First-principles data

compound  space group  measured  theory  remark  result
cubic magnesium ruthenium rhodium antimonide MgRuRhSb  F-43m  -  r2SCAN meta-GGA  -  mean Bader basin volume (Mg) 5.0 Å³; mean Bader basin volume (Ru) 19.4 Å³; mean Bader basin volume (Rh) 19.2 Å³; mean Bader basin volume (Sb) 17.8 Å³
cubic W-Mo-Mn compound WMoMn4  F-43m  -  r2SCAN meta-GGA  -  interband ε2 (0.5 eV) 80; interband ε2 (0.75 eV) 51; interband ε2 (1 eV) 44; interband ε2 (1.25 eV) 43; interband ε2 (1.5 eV) 40; interband ε2 (2 eV) 31
Hf2Ni2GaSb  I-42d  -  r2SCAN shifted to the HSE06 gap  -  refractive index at long wavelengths 4.41; electronic permittivity 19.5; refractive index at 589 nm 4.55; birefringence at long wavelengths 0.003; birefringence at 589 nm 0.312; onset of direct absorption at 1 per μm 0.94 eV
triclinic Cs(C2HO4)(C2H2O4)·2H2O  P-1  -  r2SCAN+rVV10  -  formation energy -1.22 eV per atom
orthorhombic titanium silver nitride Ti3AgN  Cmcm  -  r2SCAN meta-GGA  -  formation energy -0.84 eV per atom
β-Si3N4  P6_3/m  refractive index = 2.02 (β, single crystal, at 589 nm, in the basal plane, immersion), refractive index = 2.04 (β, single crystal, at 589 nm, along c, immersion)  r2SCAN shifted to the HSE06 gap  -  refractive index at 589 nm (across c) 1.98; refractive index at 589 nm (along c) 1.99
monoclinic copper manganese bromide CuMn5Br12  C2/m  -  r2SCAN+U+rVV10  -  energy above hull 14 meV/atom; density 4.54 g/cm³
hexagonal lanthanum gold germanide LaAu2Ge  P6_3/mmc  -  r2SCAN meta-GGA  -  unscreened plasma energy of free electrons 4.53 eV; least unscreened plasma energy over polarisations 3.19 eV; lowest plasmon 12.84 eV; plasmonic quality −ε1/ε2 at 633 nm 0.05; sunlight absorbed by an opaque piece 43 %; daylight through a 10 nm film 32 %
hexagonal scandium platinum germanide ScPtGe  P6_3mc  -  r2SCAN meta-GGA  -  field gradient Vzz (Sc) 0.97 ×10²¹ V/m²; field gradient's asymmetry (Sc) 0.00; quadrupole coupling size (Sc) 5.18 MHz; highest NQR line (Sc) 1.11 MHz; field gradient Vzz (Ge) 9.10 ×10²¹ V/m²; field gradient's asymmetry (Ge) 0.00
rhombohedral copper scandium telluride Cu3ScTe3  R-3  -  r2SCAN meta-GGA  -  quadrupole coupling size (Cu) 7.78 MHz; highest NQR line (Cu) 4.43 MHz; field gradient Vzz (Te) 7.54 ×10²¹ V/m²; field gradient's asymmetry (Te) 0.10
tetragonal PmMnOSe2  P4/nmm  -  r2SCAN meta-GGA  4f levels left out  calculated whole band gap of the insulating spin 0.74 eV
tetragonal Sc-Mg-Ga compound ScMg2Ga3  P4/mmm  -  r2SCAN meta-GGA  -  permittivity at 633 nm (ε1) -12; permittivity at 633 nm (ε2) 25
damaraite (Pb3O2(OH)Cl)  -  -  r2SCAN+rVV10  -  energy above hull 0.0 meV/atom; cohesive energy 4.00 eV/atom; density 7.82 g/cm³; formation energy with spin-orbit coupling -1.219 eV/atom
tetragonal dysprosium osmium silicide DyOs2Si2  I4/mmm  -  r2SCAN meta-GGA  -  unscreened plasma energy of free electrons 4.85 eV; least unscreened plasma energy over polarisations 4.41 eV; lowest plasmon 21.07 eV; sunlight absorbed by an opaque piece 47 %; daylight through a 10 nm film 45 %; width of hyperbolic range 0.00 eV
Sc3PdAl12  P4/mmm  -  r2SCAN meta-GGA  -  electrons per atom (filled shells, Sc 3d) 2.2; band centre from the Fermi level (filled shells, Sc 3d) -2.10 eV; electrons per atom (filled shells, Pd 4d) 9.3; band centre from the Fermi level (filled shells, Pd 4d) -4.32 eV; electrons per atom (filled shells, Al 3p) 2.2; band centre from the Fermi level (filled shells, Al 3p) -3.90 eV
CaFeO(AsO4)  P212121  -  r2SCAN+U shifted to the HSE06 gap  -  refractive index at 589 nm (along a) 2.07; refractive index at 589 nm (along b) 1.89; refractive index at 589 nm (along c) 1.94